DFT results

Q: What does r²SCAN+rVV10 give for the band of the antisymmetric Mo-Cl stretch of Cl bonded to Mo (one mode per cell) at the reacting site after the step O-H* + MoCl5 → O-MoCl4* + HCl on hydroxylated α-cristobalite SiO₂(101) (single silanols, 4.9 OH/nm²) (1.6 nm² cell) (remark: the product may have lower forms)?
A: The average length of the stretching bonds is 2.246 angstrom and the Cartesian harmonic force constant k coupling the two atoms along their bond is 14.7 eV/Å².

Task: estimate the r²SCAN+rVV10 result for the band of the antisymmetric N-H stretch of weakly hydrogen-bonded NH2 bonded to Si (5 modes per cell) at the reacting site before the step N-MoF5* + N2H4 → N-MoF4(NHNH2)* + HF (earlier: MoF6 binds at N-H and loses F as HF; one surface proton had also moved) on β-Si₃N₄(0001) with surface densities of 6.0 nm⁻² for NH₂ and 6.0 nm⁻² for NH (1.5 nm² cell).
Answer: average length of the stretching bonds 1.010 angstrom, Cartesian harmonic force constant k coupling the two atoms along their bond 42.2 eV/Å² and d(H···F/N) 2.38 angstrom

Q: What does GGA-PBEsol give for the band of the symmetric Mo-O stretch of O bonded to Mo and Zr (one mode per cell) at the reacting site after the step O-H* + MoO2Cl2 → O-MoO2Cl* + HCl on hydroxylated monoclinic ZrO2(-111), with 4.5 bridging OH per nm² (1.3 nm² cell) (remark: the product may have lower forms)?
A: The average length of the stretching bonds is 1.760 angstrom.

Q: What does r²SCAN+rVV10 give for the band of the C-O stretch of O bonded to C and Ir (mixed with the C-C stretch of CH bonded to two C; the higher in wavenumber of 2 such; 2 modes per cell) at the reacting site after the step Si-H* + Ir(acac)3 → Si-Ir(acac)2* + Hacac on H-saturated Si(100)-2×1 (two H per dimer, one on each Si) (1.2 nm² cell) (remark: the product may have lower forms)?
A: The average length of the stretching bonds is 1.281 angstrom, the Cartesian harmonic force constant k coupling the two atoms along their bond is 40.3 eV/Å² and the portion of the band attributable to the stated motion is 59 %.